DFT results

We ran r2SCAN + T-matrix and Boltzmann transport on a beryllium-on-carbon substitution in 3C-SiC (charge +4, Be relaxed off the site, like an interstitial beside a vacancy, no free-carrier scattering, 1e20 defects/cm³, 300 K, relaxation-time approximation) (remark: this method missed its lab check on dopants that give free carriers; the defect's scattering is probably a little low; may not be converged in the phonon mesh) and found that its phonon frequency at 50% thermal conductivity accumulation is 2.1 THz and its phonon mean free path Λ corresponding to a normalized cumulative thermal conductivity of 50% is 2900 nm.